Calculated properties

| compound | symmetry | case | measured | functional | remark | result |
|---|---|---|---|---|---|---|
| ThNiAl | P-62m | (10-10) surface, 12.0 Å film | - | DFT (r2SCAN) | - | mean nearest-neighbour distance 2.676 Å; film thickness (nucleus to nucleus) 10.93 Å; minimum distance between any two atoms 2.503 Å |
| triclinic W2S3Se | No. 1 | sulfur-site tellurium (Te_S) (site 2 of 3), 1 in 18 | - | SCAN+rVV10 | doubtful: it includes the strain energy of another functional's geometry | energy of substitution 1.48 eV |
| orthorhombic Y3GaSi3 | No. 44 | (100) slab, 9.7 Å film | - | HISS | - | near-Fermi-level density of states (DOS, window half-width ≈ 0.2 eV) 0.484 states/eV per atom |
| tetragonal Ta2Pd9Te | No. 123 | neutral palladium-on-tantalum antisite (Pd_Ta), 24-atom cell | - | DFT (PBEsol) | doubtful | near-Fermi-level density of states (DOS, window half-width ≈ 0.4 eV) 0.504 states/eV per atom |
| orthorhombic La3Cu | No. 44 | neutral lanthanum-on-copper antisite (La_Cu), 36-atom cell | - | hybrid DFT (HSE06) | - | near-Fermi-level density of states (DOS, window half-width ≈ 0.4 eV) 0.901 states/eV per atom |
| stannite Cu2HgSnTe4 | - | tellurium-site chlorine (Cl_Te), 1 in 16 | - | DFT (PBEsol) | - | energy of substitution -0.26 eV |
| Zr2TiGeO8 | P2 | Sb substituting for Ge, 1 in 4 | - | r2SCAN+rVV10 | - | energy of substitution 1.71 eV |
| orthorhombic dinickel silicide (Ni2Si) | No. 59 | (010) slab, 9.4 Å film | bulk Ni2Si (Pnma): band gap 0 eV (metallic, no gap) | hybrid DFT (HSE06) | - | calculated bandgap 0.00 eV |
| monoclinic AsP | No. 11 | free-standing 2D crystal, 1 layer | - | vdW-DF2 | doubtful: it includes the strain energy of another functional's geometry | formation energy per atom 0.23 eV atom⁻¹ |
| tetragonal CaLa3Pd12 | No. 123 | neutral palladium vacancy (V_Pd) (site 5 of 5), 32-atom cell, from the pure elements | - | DFT (PBEsol) | - | formation enthalpy 1.23 eV |
| tetragonal SrCa2Zn2 | No. 139 | - | - | MACE-MPA-0 (machine-learned potential) | - | elastic constant C44 10.36 GPa; Poisson's ratio (Voigt–Reuss–Hill average) 0.324 |
| rhombohedral Hf2Al2Si2C5 | No. 160 | neutral silicon-on-aluminum antisite (Si_Al) (3-fold site), 44-atom cell | - | DFT (PBEsol) | - | near-Fermi-level density of states (DOS, window half-width ≈ 0.4 eV) 0.189 states/eV per atom |